{"formula": "aqueous-phase Si–H hydrolysis by H2O in the SiH(SiH3)2-H cluster model of Si", "case": "6 further explicit waters, in pure water, associative path", "xc": "ωB97M-V/C-PCM//B3LYP-D4", "remark": "this method missed its lab check", "Δ‡G at 25 °C (greatest increase from the reactants or any preceding local minimum) [kJ/mol]": 121.0, "per-bond log10 TST rate (rate in s⁻¹) in water alone at T = 25 °C": -8.4}
{"formula": "GaN", "case": "Li_i–Li_Ga center, charge -1, atom: N with 3 Ga at 1.90 to 1.92 Å and 2 Li at 1.90 to 2.23 Å, 1.9 Å from the defect", "xc": "r²SCAN", "ground-state partial charge on nitrogen from Bader analysis [e]": -1.70, "defect-induced change in the Bader charge on nitrogen [e]": -0.09}
{"formula": "amorphous InGaZnO4 surface carrying 6.9 × 10¹⁴ OH/cm²", "case": "band of the Si-H stretch of SiH3 bonded to O (the highest in wavenumber of 3 such; one mode per cell) at the reacting site before the step O-SiH3* + H2O → O-SiH2(OH)* + H2 (earlier: SiH3(NiPr2) binds at O-H and loses NiPr2 as HNiPr2), 1.2 nm² cell", "xc": "rev-vdW-DF2", "remark": "such values missed their lab check in r2SCAN+rVV10; one small patch, and a learned potential made the glass", "harmonic vibrational frequency [1/cm]": 2162}
{"formula": "orthorhombic Sb2Se3", "sg": "Pnma", "case": "I on Se's site, on the 4c site with 3 Sb neighbours at a mean 2.76 Å", "xc": "HSE06", "dNN(I–Sb) at q = +1 [Å]": 3.07, "off-center displacement of I (charge state +1) [Å]": 0.24, "dNN(I–Sb) at q = -1 [Å]": 3.07, "off-center displacement of I (charge state -1) [Å]": 0.28}
{"formula": "RuCl2(CO)3 adsorbed on Al-terminated RuAl(100) precovered with 1.9 CH3CH(CH2)CH3 per nm²", "case": "1.07 nm² cell", "xc": "rev-vdW-DF2", "remark": "this method missed its lab check on clean surfaces; it may split as it lands; an adsorbed state may be short-lived", "change in adsorbate binding energy from the clean surface (positive = weakened, negative = strengthened) [eV]": 0.06}
{"formula": "a-HfAl2O5", "case": "one Kr atom, at one cell's bottleneck, in a ring of 5 Al and 5 O atoms, centred 1.17 Å from the nearest atom of the undisturbed glass, closest contact Kr to Al 2.48 Å", "xc": "r2SCAN+rVV10", "remark": "a learned potential made the glass; bonds of the glass change; a lower path may be missing", "jump length across the barrier [Å]": 3.1, "largest shift in position of a glass atom from before to after the hop [Å]": 1.7, "diffusion barrier of that individual hop from its less stable site, with coarser settings [eV]": 1.22, "barrier height of that single hop above the lower of its two minima, at coarser numerical settings [eV]": 1.82}
{"formula": "Cr/Pt(100) (single adatom)", "xc": "r2SCAN+rVV10", "remark": "this method missed its lab check on barriers", "minimum activation energy for surface diffusion by hopping [eV]": 0.877, "E_exch, barrier for swapping with a top-layer atom [eV]": 0.610}
{"formula": "perovskite (CaTiO3)_8 cell with La occupying 1 and Li occupying 1 of the Ca positions", "case": "lowest arrangement found, stress-free, space group Pm", "xc": "r2SCAN+rVV10", "remark": "not checked against measurements", "effective coordination number (ECoN) of La": 8.1, "maximum lanthanum offset with respect to its site in the ideal structure [Å]": 0.24, "average Li bond length [Å]": 2.088, "minimum first-shell bond length R_min of Li [Å]": 2.059, "effective coordination number (ECoN) of Li": 3.9, "maximum lithium offset with respect to its site in the ideal structure [Å]": 0.61}
{"formula": "4H-SiC", "sg": "P6_3mc, hexagonal", "case": "Ge_Si–Al_Si center, 4H polytype, charge 0, spin 1/2, on the hexagonal site of Si and the hexagonal site of Si, about C1 symmetry, nucleus: C with 3 Si at 1.85 to 1.87 Å and 1 Al at 2.01 Å, with the most spin", "xc": "HSE06", "remark": "probably depends on the cell's size", "principal ¹³C hyperfine coupling constant of smallest magnitude [MHz]": -2.65, "¹³C hyperfine principal value A2 (intermediate in magnitude) [MHz]": -2.76, "principal ¹³C hyperfine coupling constant of largest magnitude [MHz]": 51.5, "core-polarization contribution to the ¹³C isotropic hyperfine coupling constant [MHz]": -20.9}
{"formula": "Ru(0001), with a quarter layer of O in hcp hollows (2×2)", "case": "C atom (bonded to 3 H and C; one of 6 alike) of intact adsorbed SiH2(NHtBu)2, coverage 0.57 per nm²", "xc": "r2SCAN on r2SCAN+rVV10 geometries", "remark": "at best metastable, as a reacted form is lower", "initial-state Bader charge of C (no core hole) [e]": -0.03, "Bader charge on C in the core-hole state, including the charge of the hole [e]": -1.12, "increase in the adsorbate's Bader electron population with the core hole (an overestimate of the charge transfer)": 0.27, "difference between the highest and lowest initial-state C 1s shifts of like atoms [eV]": 0.14}
{"formula": "alpha-cristobalite SiO2 (101) surface carrying 4.9 × 10¹⁴ single silanols/cm²", "case": "band of the Si-O stretch of OH bonded to Hf and Si (one mode per cell) at the reacting site after the step Hf-O-H* + SiCl4 → Hf-O-SiCl3* + HCl (earlier: HfCl4 binds at O-H and loses Cl as HCl, then H2O replaces the grafted group's Cl with OH, releasing HCl (three times)), 1.6 nm² cell", "xc": "PBEsol", "remark": "not checked against measurements; another conformer than in r2SCAN+rVV10; a dipole slope is far from the other methods'; the product may have lower forms", "infrared intensity per cell for polarization perpendicular to the surface [km/mol]": 43}
{"formula": "ZnO", "case": "N_O–Ag_Zn center, charge +3, spin 1/2, about Cs symmetry, nucleus: O with 3 Zn at 1.93 to 2.02 Å and 1 Ag at 2.00 Å, 3.11 Å from the atom with the most spin, mean of 2 alike", "xc": "HSE06", "oxygen-17 hyperfine interaction tensor eigenvalue closest to zero [MHz]": -4.47, "¹⁷O A-tensor eigenvalue of intermediate magnitude [MHz]": -4.83, "principal component of A(¹⁷O) with the largest absolute value [MHz]": 17.8, "core correction A1c to the ¹⁷O Fermi-contact hyperfine coupling [MHz]": -6.68}